crystal, space group, method, result
CsRbInBr3, Cmmm, r2SCAN+rVV10, "effective hole mass parallel to a 0.18 m_e; c-axis hole mass m_h,c 4.8 m_e"
Y2DyCs3Se6, C2/m, r2SCAN+rVV10, effective hole mass parallel to a 0.56 m_e; m_h* (∥ b) 0.57 m_e; hole effective mass m_h* normal to the (001) plane 4.0 m_e
BaBi6O4(PO4)4, P-1, r2SCAN, m_h* (14° from a*) 2.6 m_e; hole eff. mass (7° from [011]) 6.3 m_e; hole eff. mass (14° from [01−1]) 9.8 m_e
C5H3BrO2, P2_1/c, r2SCAN+rVV10, m_h* (∥ b) 4.3 m_e; hole mass 15° off the c-axis 4.7 m_e; m_h* (15° from a*) 20 m_e
PtNa2O2, Immm, r2SCAN, "effective hole mass parallel to a 1.0 m_e; m_h* (∥ b) 9.4 m_e; c-axis hole mass m_h,c 11 m_e"
CdCa4F10, R-3m, r2SCAN, hole effective mass m_h* in the (001) plane 5.9 m_e
LuTlS2, R-3m, r2SCAN, "hole effective mass m_h* in the (001) plane 0.70 m_e; c-axis hole mass m_h,c 0.19 m_e"
Co2Mg3O7, Cmc2_1, r2SCAN+U, "effective hole mass parallel to a 4.2 m_e; c-axis hole mass m_h,c 5.8 m_e; m_h* (∥ b) 8.0 m_e"